Calculated properties

With DFT (r2SCAN), we obtain for Ta dissolved in WC [P6̄m2] (Δμi ≤ 0 and vacancy E_f ≥ 0 as the only bounds on the rich limits, no limits from other compounds) (remark: not checked against measurements; this route is in doubt) an equilibrium activation energy of diffusion as an interstitial, from its most stable site (W-rich) of 15.26 eV and an equilibrium activation energy of diffusion as an interstitial, from its most stable site (C-rich) of 15.72 eV. Calculations on In dissolved in ZrB₂ [P6/mmm] (Δμi ≤ 0 and vacancy E_f ≥ 0 as the only bounds on the rich limits, no limits from other compounds) with RPBE on r2SCAN geometries (remark: not checked against measurements; may not be converged with the cell's size; this route is in doubt) yield an equilibrium activation energy of diffusion as an interstitial, from its most stable site (Zr-rich) of 9.92 eV and an equilibrium activation energy of diffusion as an interstitial, from its most stable site (B-rich) of 12.53 eV.